Calculated properties

compound, system, functional, remark, orders of magnitude by which uptake on Mo(110) is faster than on Si3N4 at 150 °C, orders of magnitude by which uptake on Mo(110) is faster than on Si3N4 at 250 °C, orders of magnitude by which uptake on Mo(110) is faster than on Si3N4 at 350 °C
bare Mo(110) versus amorphous Si3N4 with 4.3 NH2 and 4.3 NH per nm², "initial uptake of bis(acetylacetonato)dioxomolybdenum after the inhibitor bis(dimethylamino)dimethylsilane (100 Pa; a full layer wherever it stays), precursor at 10 Pa", transition-state theory on rev-vdW-DF2//r2SCAN+rVV10 (no better than guessing on published processes), "this method missed its lab check on sticking probabilities; first steps on ideal surfaces, not a film's selectivity; one patch of a glass that a learned potential made; the slab has a lower form; this approach missed its lab check on selectivity; uptake on Mo(110) may be too high; uptake on Si3N4 may be too low", -4.4, -4.0, -3.7